First-principles data

r²SCAN on r²SCAN+rVV10 geometries gives the reaction Si-CH3 + H2O → Si-OH + CH4 of one molecule with one Si-CH3 bond in organosilicate glass (SiCOH) with CH3/Si = 2/3 (Si27C18O45H54 model) (representative scissile bond of 1.84 Å, attacked Si center bearing 3 O and 1 C, departing C bearing 3 H and 1 Si, angled 110°, 111° and 111° from that bond) (remark: barely checked against measurements; the glass is a bond-switching model; probably about 0.2 eV too low, to judge by coupled cluster on molecules) a TS energy (relative to the isolated molecule and bare glass) of 1.87 eV and a barrier height from the molecule's lowest-energy configuration adjacent to the bond of 2.14 eV.
r²SCAN-D4//ωB97X-D3(BJ) gives the reactant complex for gas-phase abstraction from MoCl4 by SiH3 to give MoCl3 and SiH3Cl (quartet state) (remark: not checked against measurements) an enthalpy change from the free reactants at 298 K of -49.3 kJ mol⁻¹.
HSE06 (partly with r²SCAN force constants) + T-matrix and Boltzmann transport gives a substitutional Mg atom (Mg_Si) in diamond cubic elemental silicon (charge state -2, free-carrier scattering neglected) (remark: the same calculation in r2SCAN missed its lab check on dopants that give free carriers) a defect density required to reduce the lattice thermal conductivity by 10% at 300 K of 6.1e+18 per cm³ and a defect density required to reduce the lattice thermal conductivity by 50% at 300 K of 1.3e+20 per cm³.
PBE0-D3(BJ) gives the gas-phase reaction Pt(C5Me5)2 → Pt(C5Me5) + C5Me5 a r_min(Pt–C), leaving ligand, reactant of 2.107 Å, a longest Pt-C contact to the leaving ligand before dissociation, in the reactant of 2.759 Å, a cumulative Wiberg-Mayer bond order of the leaving ligand to the remaining fragment of 1.09, a Bader charge of the leaving ligand in the reactant of -0.13 e and a vertical electronic dissociation energy (unrelaxed fragments) of 408 kJ mol⁻¹.